First-principles data

At the HSE12 level, the (100) surface of SnTaO3 in C2 (5.2 Å film) shows a calculated band gap of 1.94 eV.
According to GAM, In4AgCuAu in P1 has a calculated band gap of 0.00 eV.
According to BEEF-vdW, NiBaGe(1 0 1) surface in P4/nmm (slab thickness = 11.3 Å) has a calculated band gap of 0.00 eV.
At the PBEsol level, CoPt2Pd in P4/mmm shows a calculated band gap of 0.00 eV.